An O atom (bonded to 3 In; 3.08 Å from the defect) at an O vacancy (charge 0; the missing O was bonded to 2 In and 1 Ga; nearest metals In at 1.7 Å, Ga at 1.8 Å, In at 2.6 Å, Zn at 3.7 Å and Ga at 3.8 Å) in amorphous multicomponent oxide with In, Ga and Zn cations in a mole ratio of 10:1:1 was studied in r2SCAN (remark: not checked against measurements; a learned potential made the glass; with the core hole its sign may differ), where its O 1s XPS binding energy shift (initial-state approximation) referenced to the mean of all O sites in the defect-free film equals 0.35 eV and its initial-state O 1s core-level binding energy shift relative to the same atom in the defect-free structure equals 0.25 eV. Within LAK on r²SCAN geometries, an O atom (bonded to 4 In; 2.60 Å from the defect) at an O vacancy (charge 0; the missing O was bonded to 4 In; nearest metals In at 1.8 Å, In at 2.0 Å, In at 2.4 Å, In at 2.6 Å and In at 3.3 Å) in amorphous indium gallium oxide with an atomic In:Ga ratio of 3:1 (remark: such values missed their lab check; a learned potential made the glass; it may ionize in a larger cell) is found to have a nuclear quadrupole coupling constant C_Q of ¹⁷O of -2.06 MHz. Within binary-encounter-Bethe (BEB) theory on G0W0 levels//ωB97X-D3(BJ), gaseous AlMe2(iBu) (name: isobutyldimethylaluminium) (remark: not checked against measurements) is found to have an ionization rate constant Kiz for Maxwellian electrons at Te = 2 eV of 5.1e-16 m³/s, an ionization rate constant Kiz for Maxwellian electrons at Te = 3 eV of 4.4e-15 m³/s, an ionization rate constant Kiz for Maxwellian electrons at Te = 5 eV of 3e-14 m³/s and an ionization rate constant Kiz for Maxwellian electrons at Te = 10 eV of 1.6e-13 m³/s. H at an interstitial site in amorphous In-Ti oxide (In:Ti = 5:1 at. ratio) (simulation cell of 155 atoms, sample ID 1) was studied in r2SCAN (remark: a learned potential made the glass; not checked against measurements; the RPA puts such levels lower in energy), where its (+1/-1) transition level below the conduction band minimum (most stable site for each charge state, hydride only for charge -1) equals -1.00 eV and its thermodynamic (+1/-1) level measured downwards from the conduction band minimum, with the site optimized separately for each charge state equals -0.53 eV. Within rev-vdW-DF2//r²SCAN+rVV10, the etch step PF3(g) → F (on 1 Sn) + PF2 (on 1 O and 1 Sn) (PF3 breaking its P-F bond) on bare (110) surface of rutile SnO2 (periodic slab with a lateral area of 1.29 nm²) (remark: not checked against measurements; sensitive to the slab's thickness) is found to have a ΔE‡ relative to the adsorbed reactants of 0.31 eV, a barrier height relative to the separated reactants of -0.32 eV, a backward activation energy Ea,b of 1.35 eV and an overall energy barrier (largest rise from any state to a later one) of 0.31 eV. the F dopant at the O site of amorphous Ga-Zn-O with cation ratio Ga:Zn = 1:2 (Fermi level at the CB minimum, reservoirs ½F2 and ½O2) was studied in HSE06 (remark: a learned potential made the glass; not checked against measurements), where its standard deviation of the formation energy over sites, charge state +1 equals 0.31 eV. the aqueous etch step in which H3PO4 plus H3O⁺ breaks the Si-O bond of Si(OH)F2-OH (microsolvated by 3 additional H2O, c(preassociated etchant) = 1 mol/L, associative path) was studied in PBE0-D3(BJ)/SMD//B3LYP-D4 (remark: this method missed its lab check; the change with temperature is unreliable), where its per-bond log10 TST rate (rate in s⁻¹) for 1 M preassociated etchant at T = 80 °C equals 4.4 and its per-bond log10 TST rate (rate in s⁻¹) for 1 M preassociated etchant at T = 160 °C equals 4.2. Within DD-r²SCAN, Co on Ti's site in anatase TiO2 [I41/amd] (net spin 1 μB at charge 0 and 2 μB at charge -1, in a metastable form at charge -1) (remark: the same atoms are lower as another defect; a lower electronic state was found; the host also self-traps holes; such values missed their lab check) is found to have a vertical photoluminescence energy for hole capture at charge -1 of 0.64 eV and a vertical photoionization energy for hole emission from charge state 0 of 2.59 eV. The removal of one surface atom as CO2(g) on diamond(100)-(2×1), with one H on each dimer atom, after adsorbing 15.8 O per nm² (1.01 nm² cell) was studied in RPBE//r²SCAN+rVV10 (remark: not checked against measurements; an upper bound), where its removal energy at the easiest site found, with any ligands taken from the surface equals 1.12 eV. Within r2SCAN, Zr at the Σ7 (321)[-111] symmetric tilt grain boundary in fcc Cu (substituting for Cu 3.0 Å from the boundary plane, one solute atom per 0.96 nm²) (remark: this method missed its lab check) is found to have a solute segregation energy, referenced to a substitutional site in bulk Cu (negative values favour segregation) of -0.50 eV. Within r²SCAN+rVV10, model 3 of an O vacancy near the interface of SiO2 on polar 4H-SiC faces (5.6 Å into the amorphous SiO2 from interface 1, the Si face, (0001), of 4H-SiC against SiO2, total charge 0, reaction: Si-Si + H2 → Si-H + H-Si) (remark: one path at one site in one model; may include a change elsewhere in the stack; not checked against measurements) is found to have a ΔEIS vs. neutral site + H2(g) of -0.12 eV, an apparent activation energy relative to the separated neutral site and gas-phase H2 of 1.83 eV and an EFS relative to neutral site + H2(g) of -1.47 eV. Within DD-r²SCAN, Ca_Hf–V_O in baddeleyite-type hafnium dioxide (on O bonded to 3 Hf at 2.08 Å on average, magnetization 0 μB per cell at charge +2 and 1 μB per cell at charge +1, not the lowest-energy form at charge +1) (remark: one charge is never the lowest (negative U); such values missed their lab check) is found to have an emission FWHM at 0 K for electron capture in charge state +2 of 0.49 eV. Within DD-PBE0 on HSE06 geometries, Bi_Si–C_Si in c-silicon (charge 0, spin 1/2, about C3v symmetry, nucleus: C with 3 Si at 1.93 Å and 1 Bi at 2.60 Å, part of the defect and with the most spin) is found to have a ¹³C isotropic hyperfine parameter a_iso of 95.9 MHz, a ¹³C anisotropic hyperfine parameter b (A∥ = a + 2b) of 23.4 MHz and a Voronoi atomic spin population ρ of 0.263 electrons. Within r²SCAN on HSE06 geometries, Ge on Y's site next to interstitial O in cubic Y2O3 [Ia-3] (charge +2, spin 1/2, on the Y site with 6 O at a mean 2.28 Å, about C1 symmetry, nucleus: O with 1 O at 1.44 Å, 1 Ge at 1.92 Å and 2 Y at 2.54 to 2.68 Å, part of the defect, 2.58 Å from the atom with the most spin) is found to have a ¹⁷O nuclear quadrupole coupling e²Qq/h of -16.4 MHz and a Voronoi atomic spin population ρ of 0.095 electrons. B_i at the (110) twin boundary in NiSi (MnP structure) (solute concentration per unit boundary area: 1.47 nm⁻²) was studied in r2SCAN (remark: not checked against measurements), where its segregation energy relative to the equivalent site in bulk NiSi (negative if bound), most stable site equals -0.56 eV. Te_As–H_i in zinc-blende gallium(III) arsenide (charge 0, atom: Te with 4 Ga at 2.64 to 3.20 Å, part of the defect) was studied in r²SCAN ΔSCF (remark: such values missed their lab check, which had only other elements; one k-point can split like atoms by about 0.3 eV), where its Te 3d binding energy minus that of tellurium substituting for arsenic in charge state +1 equals -0.65 eV, its initial-state contribution to the Te 3d core-level shift relative to substitutional Te on the As site in charge state +1 equals -0.67 eV and its Te 3d XPS shift due to final-state effects (referenced to tellurium substituting for arsenic in the +1 charge state) equals 0.02 eV. diffusion of the interstitial O along the coincidence interface of RuAl(110) with Ta-terminated WC-type TaN(0001) (periodic interface cell with 6:10 surface cells, 24.7° between the lattices, TaN strain 1.6% × -0.5%) was studied in PBEsol (remark: the same calculation in r2SCAN missed its lab check; an idealized interface), where its migration activation energy Ea,m parallel to [001] equals 1.79 eV, its migration activation energy Ea,m parallel to [1-10] equals 1.80 eV, its minimum migration barrier over directions, relative to the bulk value equals 0.41 eV and its migration barrier in the easiest direction minus the bulk's, plus the segregation energy equals -1.46 eV. Within G0W0@ωB97X-D3(BJ)//ωB97X-D3(BJ), gaseous AsCl2(SH) (name: dichloro(sulfanyl)arsine) is found to have an electron binding energy of occupied level 1, numbered downward from the highest with degenerate levels taken together of 10.1 eV, an electron binding energy of occupied level 2, numbered downward from the highest with degenerate levels taken together of 10.6 eV, an electron binding energy of occupied level 3, numbered downward from the highest with degenerate levels taken together of 11.6 eV, an electron binding energy of occupied level 4, numbered downward from the highest with degenerate levels taken together of 12.1 eV, an electron binding energy of occupied level 5, numbered downward from the highest with degenerate levels taken together of 13.0 eV and an electron binding energy of occupied level 6, numbered downward from the highest with degenerate levels taken together of 13.8 eV. a shorted capacitor of wurtzite Al0.67Sc0.33N (0001) between a platinum (111) bottom electrode and a palladium (111) top electrode (8 cation planes thick, ordered alloy with zigzag chains of the rarer cation, fcc Pt and fcc Pd strained to fit the film, abrupt single-domain model, polarized away from the top interface, planes counted from the interface that the polarization points away from) was studied in r²SCAN+rVV10 (remark: not checked against measurements), where its plane-resolved DOS at E = EF in cation plane no. 7 equals 0.0099 per eV per cation and its plane-resolved DOS at E = EF in cation plane no. 8 equals 0.018 per eV per cation. Mg-alloyed rock-salt SrO containing 1 Mg in place of Sr per 16 formula units (fully relaxed, space group R3m, pseudocubic a ≤ b ≤ c, single-domain response at constant strain, 0 K) was studied in r²SCAN+rVV10 with PBEsol's Born charges and ε∞ (remark: this method missed its lab check), where its smallest principal value of the zero-frequency dielectric tensor equals 16.1, its middle eigenvalue of the static dielectric tensor equals 16.1 and its maximum principal static relative permittivity equals 17.0. Within ωB97X-D3(BJ), the gas-phase ligand-exchange reaction PtF6 + In(CH3)3 → Pt(CH3)F5 + In(CH3)2F (remark: a species has a lower, rearranged form; a species is a high-lying triplet, not what would really form) is found to have a Pt-C bond length in the first product (bond formed by the reaction) of 2.07 angstrom, a BO_Mayer(Pt–C) of the new bond in product 1 of 0.87 and a Hirshfeld atomic charge of platinum in product 1 of 0.90 e. Within r2SCAN, Al_B–C_B in hexagonal boron nitride (experimental lattice constants, q = +1) (remark: such values missed their lab check, which had only other elements) is found to have an initial-state shift in B 1s core-electron binding energy (ΔCEBE) from its perfect-crystal value, for a single atom 2.2 Å from the defect center of 1.23 eV, an initial-state shift in B 1s core-electron binding energy (ΔCEBE) from its perfect-crystal value, for a single atom 2.3 Å from the defect center of 0.99 eV, an initial-state shift in B 1s core-electron binding energy (ΔCEBE) from its perfect-crystal value, for a single atom 2.8 Å from the defect center of 1.45 eV, an initial-state shift in B 1s core-electron binding energy (ΔCEBE) from its perfect-crystal value, for a single atom 3.3 Å from the defect center of 1.24 eV, a B 1s binding-energy shift from the defect-free crystal in the initial-state approximation (average of 2 atoms 3.4 Å from the defect center, 3rd highest shift of 3 distinct groups at that distance) of 0.40 eV and a boron 1s initial-state chemical shift in binding energy, referenced to the perfect lattice, for the atom with the 2nd highest value among 3 distinct kinds lying 3.4 Å from the centre of the defect of 1.29 eV. Within transition-state theory on r²SCAN+rVV10, the etch step (*Ge)2(*SiH)Ge• + NF3(g) → (*Ge)2(*SiH)GeF + NF2(g) (the dangling bond taking F from NF3) on Si0.5Ge0.5(100)-(2×1), with one H on each dimer atom (1.22 nm² cell) (remark: this method missed its lab check on barriers; one random arrangement of the alloy; semilocal DFT tends to lower or remove radicals' barriers) is found to have a log10 of the reaction rate per free site in s⁻¹ from the gas phase at 1 Torr and 25 °C of 2.7, a log10 of the reaction rate per free site in s⁻¹ from the gas phase at 1 Torr and 250 °C of 3.0, a log10 of the reaction rate per free site in s⁻¹ from the gas phase at 1 Torr and 600 °C of 3.3, a common logarithm of the rate coefficient in s⁻¹ for crossing the barrier from the adsorbed state at 25 °C of 10.7 and a common logarithm of the rate coefficient in s⁻¹ for crossing the barrier from the adsorbed state at 250 °C of 11.7. NH2 on Rh(211) in the presence of preadsorbed EtCp (1.7 ligands/nm²) (simulation cell of 1.78 nm² in the surface plane) was studied in rev-vdW-DF2 (remark: this method missed its lab check on clean surfaces; the clean surface's cell may differ in width), where its adsorption energy difference from the bare surface (positive if weaker) equals 0.09 eV. Within r2SCAN, an O atom (bonded to 3 In at 2.13 to 2.21 Å) in amorphous indium zinc oxide with an atomic In:Zn ratio of 5:1 (pristine, quenched model 4) (remark: such values missed their lab check; a learned potential made the glass) is found to have a nuclear quadrupole coupling constant C_Q of ¹⁷O of -2.23 MHz and an asymmetry parameter of the nuclear quadrupole interaction of 0.74. Within optB88-vdW//rev-vdW-DF2, Ru(acac)2(CO)2 adsorbed on Ru(10-15) precovered with 1.2 acac per nm² (1.69 nm² cell, acac: acetylacetonate) (remark: the same calculation in rev-vdW-DF2 missed its lab check on clean surfaces) is found to have a chemisorption or physisorption energy (negative if bound) of -3.00 eV. Within RPBE on r²SCAN geometries, an Y_W center in W2C (tungsten semicarbide) [P-31m, #162] (chemical potentials bounded by the elemental phases or spontaneous vacancy formation, competing compounds not considered) (remark: not checked against measurements) is found to have an Y impurity formation energy in the W-rich limit, referenced to bulk Y of 0.21 eV and an Y impurity formation energy in the C-rich limit, referenced to bulk Y of 0.16 eV. Within HSE06, F_O–Si_Hf in HfSiO4 (hafnium orthosilicate) [I41/amd, #141] (charge +2, spin 1/2, about C1 symmetry, nucleus: O with 2 Si at 1.71 to 1.77 Å and 1 Hf at 2.56 Å, 2.64 Å from the atom with the most spin) is found to have an a_iso(¹⁷O) of -10.6 MHz, an axial component of the ¹⁷O hyperfine tensor, (A∥ − A_iso)/2 of -4.62 MHz, a ¹⁷O nuclear quadrupole coupling e²Qq/h of -6.64 MHz, a nuclear quadrupole coupling asymmetry η of 0.78, a Voronoi atomic spin population ρ of 0.024 electrons and an atomic s spin population ρs (PAW sphere) of 0.001 electrons. Within r2SCAN, an H on metal at an O vacancy holding two H (charge 0) in amorphous multicomponent oxide with In, Ga and Zn cations in a mole ratio of 1:3:6 (remark: such values missed their lab check, which had only other elements; a learned potential made the glass; some sites include a lasting rearrangement of the glass) is found to have a magnitude of the ²H NQCC C_Q, 16-site average of 0.062 MHz, a lower end of the range of ²H C_Q magnitudes at 16 sites of 0.032 MHz, a largest absolute ²H quadrupole coupling constant C_Q among 16 sites of 0.085 MHz, a 1σ variation over 16 sites in the unsigned ²H NMR quadrupolar coupling C_Q of 0.017 MHz, a ²H quadrupole coupling constant magnitude C_Q averaged over the 3 sites where the ²H bonds to 1 Ga and 1 Zn of 0.070 MHz and a ²H quadrupole coupling constant magnitude C_Q averaged over the 3 sites where the ²H bonds to 1 In and 1 Zn of 0.043 MHz. An O atom (bonded to 2 In and 1 Ga; 3.64 Å from the defect) at interstitial H (charge -1; as H on metal; nearest metals Ga at 1.7 Å, In at 2.2 Å, In at 2.8 Å, Ga at 2.9 Å and Ga at 3.1 Å) in amorphous indium gallium oxide with an atomic In:Ga ratio of 2:1 was studied in LAK on r²SCAN geometries (remark: such values missed their lab check; a learned potential made the glass; the structure isn't a minimum in HSE06; usually not the lowest form at this charge), where its nuclear quadrupole coupling constant C_Q of ¹⁷O equals 3.86 MHz. Within ωB97X-D3(BJ), gaseous SiH2IOCH2CH3 is found to have an electric dipole moment of 1.74 D. CH3-containing Si_3≡Si dangling-bond site near the HfO2/Si(001) interface (0.6 Å deep in Si, interface 1, top HfO2/Si(001) interface) was studied in HISS (remark: one site in one model; the site was built around H, so may be tight; a lower structure may be missing; its depth differs with its charge; not checked against measurements), where its CH3 binding energy (positive = bound) vs. the free radical, charge state 0 before and after equals 2.08 eV, its E_bind (gas-phase CH3 radical reference, >0 = bound), EF at midgap of Si equals 2.08 eV and its CH3-radical binding energy, positive if bound, Fermi level at the conduction-band bottom of Si equals 1.86 eV.